Simulation summary

GGA-PBEsol gives Cd2SSe (No. 156) (+2.25% biaxial strain in the (11-20) plane, other dimensions held) an electron effective mass of 0.07 electron masses.
DFT-LDA predicts that MgCr2O4 (I41/amd) has an electron effective mass of 0.86 electron masses.
GGA-PBEsol gives TeSnO4 (No. 65) an electron effective mass of 0.43 electron masses.
rev-vdW-DF2 predicts that HfSnO3 (No. 148) (-3% biaxial strain in the (0001) plane) has an electron effective mass of 0.98 electron masses.
r²SCAN gives Mg8S7Se (P3m1) (+0.5% uniaxial strain along [0001]) an electron effective mass of 0.27 electron masses.
LAK predicts that BaLi4Se2I2 (No. 123) has an electron effective mass of 0.55 electron masses.
PW91 gives KO4I (I41/a) (on the lattice of KO4Br) an electron effective mass of 0.69 electron masses.
GGA-PBE predicts that HfSnO2S (No. 123) has an electron effective mass of 0.13 electron masses.